Computed values

When the (11-20) surface of AuCu3Sn2Bi2 (space group P3m1) (4.3 Å film) is calculated with EV93, the calculated bandgap energy is 0.00 eV.
We ran B3PW91 on ordered Pb2CdO2Br0.5Cl1.5 (space group P1, no. 1) and found that its calculated bandgap energy is 3.67 eV.
When SnPb4HgSe6 (space group C2, no. 5) is calculated with BEEF-vdW (remark: doubtful: the gap is so narrow that the bands may be crossed or inverted), the calculated bandgap energy is 0.09 eV.
When Sc3Pt3CuGe2 (space group P-62m, no. 189) is calculated with vdW-DF2, the calculated bandgap energy is 0.00 eV.
When the (110) face of ordered Hf0.2Ti0.8N (space group I4/mmm, no. 139) (4.3 Å film) is calculated with TM, the calculated bandgap energy is 0.00 eV.
We ran BLYP on the (100) face of ZrNb2VN4 (space group Imm2, no. 44) (7.4 Å film) and found that its calculated bandgap energy is 0.00 eV.
We ran HISS on CaMg2S3 (space group Immm) and found that its calculated bandgap energy is 4.64 eV.
When ZrMnZnCu3 (space group R3m, no. 160) is calculated with HSEsol, the calculated bandgap energy is 0.00 eV.
We ran HSE06 on the (100) face of IrPd2Zn5 (space group I4/mmm, no. 139) (7.8 Å film) and found that its calculated bandgap energy is 0.00 eV.
When Sc2VFeO6 (space group P21/c, no. 14) is calculated with HSE06 (remark: doubtful), the calculated bandgap energy is 1.79 eV.
When the (11-20) face of ScAuSi (space group P-6m2, no. 187) (4.2 Å film) is calculated with HSE06, the calculated bandgap energy is 0.00 eV.
When the (100) face of AgHg2AlS4 (space group I-42m, no. 121) (11.5 Å film) is calculated with HSE06, the calculated bandgap energy is 2.25 eV.
When VCu2 (space group I4/mmm) is calculated with r2SCAN+D3(BJ)-ATM, the calculated bandgap energy is 0.00 eV.
When CoNiCu2 (space group P3m1) is calculated with N12, the calculated bandgap energy is 0.00 eV.
When ordered AmAs0.25P0.75 (space group Pm-3m, no. 221) is calculated with HSE06, the calculated bandgap energy is 0.00 eV.
When Pb3O4 (space group Pbam) is calculated with HISS, the calculated bandgap energy is 2.43 eV. Measurements on Pb3O4 (red lead, P42/mbc) find a band gap of 2.14 eV.